Computed values

Ga2Te5 (C2/m), neutral Te(Ga), 35-atom host supercell, Te-rich regime
functional: r2SCAN+D3(BJ)
formation energy E_f: 1.1 eV